DFT results

Calculations on MgSc$_{2}$O$_{4}$ (space group #160) with DD-RSH-CAM yield a calculated band gap of 7.82 eV. With HISS, we obtain for Sc$_{5}$Co$_{4}$Ni (space group #123) (under uniaxial strain of +1.6% in the [100] direction) a calculated band gap of 0.00 eV. With hybrid DFT (HSE06), we obtain for BaSrAl$_{4}$S$_{4}$Se$_{4}$ (space group #21) a calculated band gap of 4.36 eV. Calculations on Sc$_{3}$GaN$_{4}$ (space group #47) (under biaxial strain of +0.8% in the (010) plane) with hybrid DFT (HSE06) yield a calculated band gap of 1.58 eV. With HISS, we obtain for CaSr$_{3}$Zn$_{2}$ (space group #99) a calculated band gap of 0.00 eV. With hybrid DFT (HSE06), we obtain for CuHg$_{2}$GaSe$_{4}$ (space group #82) a calculated band gap of 0.47 eV. Calculations on HfPt (space group #11) with hybrid DFT (HSE06) yield a calculated band gap of 0.00 eV. With rSCAN, we obtain for ScTa5 (space group Cmmm) a calculated band gap of 0.00 eV. Calculations on F (elemental fluorine) (space group #14) with DFT (LDA) yield a calculated band gap of 2.56 eV. With HSEsol+SOC, we obtain for ScHfP2 (space group R-3m) a calculated band gap of 0.00 eV. Calculations on Yb2ScInO (space group P4/mmm) with BEEF-vdW (remark: 4f levels left out) yield a calculated band gap of 0.00 eV. Calculations on SnHfF6 (space group Fm-3m) with DFT (LDA) yield a calculated band gap of 4.52 eV.